{"formula": "bulk solid PbF₂", "sg": "Fm-3m", "case": "etch reaction PbF2(s) + 2 C2H6(g) → Pb(C2H5)2(g) + 2 HF(g)", "xc": "rev-vdW-DF2//r2SCAN+rVV10", "remark": "only r2SCAN+rVV10 has a lab check's verdict", "overall reaction energy per atom removed [eV]": 5.43}